DFT results

Calculations on an O atom (bonded to 3 In and 1 Zn; 2.69 Å from the defect) at an O vacancy holding one H (charge +1; as H on metal; the missing O was bonded to 2 In and 1 Zn; nearest metals In at 2.1 Å, In at 2.1 Å, Zn at 2.3 Å, Ga at 2.9 Å and Zn at 3.1 Å) in non-crystalline InGaZnO₄ with LAK on r2SCAN geometries (remark: such values missed their lab check; a learned potential made the glass; the structure isn't a minimum in HSE06) yield a quadrupole coupling C_Q of ¹⁷O of -2.72 MHz.